First-principles data

At the DFT-r2SCAN level, the (10$\bar{1}$0) surface plane of Ru-Ni compound Ru$_5$Ni (R32) (6.6 Å thick film) shows an average distance from each atom to its closest neighbor of 2.515 Å, a film thickness t from the outermost nuclear positions of 5.156 Å and a separation of the closest pair of atoms of 2.461 Å.